Simulation summary

Mg<sub>2</sub>MnCu<sub>3</sub>Sb<sub>3</sub> in No. 44 was studied in r²SCAN, where its cell volume per atom equals 19.4 Å3/atom.
Within r2SCAN+rVV10 with the gap of HSE06, with independent particles, MgGe<sub>2</sub>B<sub>12</sub> in No. 12 is found to have a film extinction coefficient at 633 nm of 0.00 and an optical constant n of the film at a wavelength of 633 nm of 2.92.
Measurements on V2O5 (Pmmn) find a band gap of 2.34 eV. Within HSE06, V<sub>2</sub>O<sub>5</sub> in No. 85 is found to have a calculated E<sub>g</sub> of 2.56 eV.
ordered Mg<sub>0.5</sub>Cd<sub>0.5</sub>S in No. 156 (temperature: 300) was studied in r2SCAN+rVV10, where its κ<sub>L</sub> along the highest-κ direction at 300 K (r2SCAN, BTE) equals 10.81 W/mK, its directionally averaged lattice thermal conductivity κ<sub>l</sub> at 300 K for a monoisotopic composition (Peierls–Boltzmann equation, r2SCAN) equals 8.59 W/mK, its τ<sub>4ph</sub>⁻¹/τ<sub>tot</sub>⁻¹ for heat-carrying modes (r2SCAN-BTE, T = 300 K) equals 17.3 %, its κ-weighted median phonon MFP (r2SCAN, BTE, 300 K) equals 34.6 nm, its r2SCAN phonon thermal conductivity in the a direction at 300 K from Boltzmann transport theory equals 10.81 W/mK and its phonon thermal conductivity along b at 300 K from r²SCAN Boltzmann transport calculations equals 10.81 W/mK.